DFT results

When Rb2Ca(SeO3)2 (R-3m) is calculated with r²SCAN+rVV10, the average electron effective mass is 1.50 m0.

We ran r²SCAN on FeMo6Se8 (P1) and found that its average electron effective mass is 3.00 m0.

When Fe2AlO4 (iron aluminum oxide) (I-4m2) is calculated with r²SCAN+U, the average electron effective mass is 1.90 m0.

We ran r²SCAN+rVV10 on AgInSnSe3 (Cmcm) and found that its average electron effective mass is 0.37 m0.

We ran r²SCAN on K2Sc2P2O (I4/mmm) and found that its average electron effective mass is 0.36 m0.

We ran r²SCAN+rVV10 on Sr4NpN4 (strontium neptunium nitride) (C2/m) and found that its average electron effective mass is 0.89 m0.

When AcPaSi2O8 (I-4m2) is calculated with r²SCAN, the average electron effective mass is 20.00 m0.

We ran r²SCAN+rVV10 on hexagonal perovskite CsCuCl3 (P6_122) and found that its average electron effective mass is 16.00 m0.

When C6H9IS3 (P-1) is calculated with r²SCAN+rVV10, the average electron effective mass is 4.00 m0.

We ran r²SCAN on Pr3ReO8 (praseodymium rhenium oxide) (P2_1/c) and found that its average electron effective mass is 3.10 m0.

When Cs4Rb3AgF8 (cesium rubidium silver fluoride) (C2/m) is calculated with r²SCAN, the average electron effective mass is 0.65 m0.

We ran r²SCAN+U on Cu2FeF6 (P21/c) and found that its average electron effective mass is 37.00 m0.

We ran r²SCAN on ordered ZnSiAs1.5P0.5 (C2) and found that its average electron effective mass is 0.38 m0.

We ran r²SCAN on HoYN2 (holmium yttrium nitride) (R-3m) and found that its average electron effective mass is 0.21 m0.

When RbMnO2 (rubidium manganese oxide) (P-1) is calculated with r²SCAN+U, the average electron effective mass is 2.30 m0.

When Li2ThCl8 (lithium thorium chloride) (C2/m) is calculated with r²SCAN+rVV10, the average electron effective mass is 3.00 m0.